{"formula": "m-HfO₂", "case": "defect pair of a carbon-on-oxygen substitution and a tin-on-hafnium substitution (CO–SnHf), charge +1, spin 1/2, on the O site with 3 Hf at a mean 2.08 Å, about C1 symmetry, nucleus: Hf with 7 O at 2.04 to 2.25 Å, 3.07 Å from the atom with the most spin", "xc": "DFT-HSE06", "remark": "this charge is never the stable one; the isotropic part lacks core polarization", "¹⁷⁷Hf A-tensor eigenvalue of smallest magnitude [MHz]": 18.4, "hafnium-177 hyperfine interaction tensor eigenvalue with the middle absolute value [MHz]": 18.7, "hafnium-177 hyperfine interaction tensor eigenvalue farthest from zero [MHz]": 23.2}
{"formula": "α-quartz SiO₂", "sg": "P3₂21", "case": "defect pair of a hafnium-on-silicon substitution and a hafnium-on-silicon substitution (HfSi–HfSi), charge -1, spin 1/2, about C1 symmetry, nucleus: Hf with 4 O at 1.95 to 1.98 Å, part of the defect and with the most spin", "xc": "DFT-HSE06", "remark": "hardly checked against measurements for such a metal; the orbital term is left out, and may be large; the isotropic part lacks core polarization", "¹⁷⁷Hf A-tensor eigenvalue of smallest magnitude [MHz]": 347, "hafnium-177 hyperfine interaction tensor eigenvalue with the middle absolute value [MHz]": 356, "hafnium-177 hyperfine interaction tensor eigenvalue farthest from zero [MHz]": 388}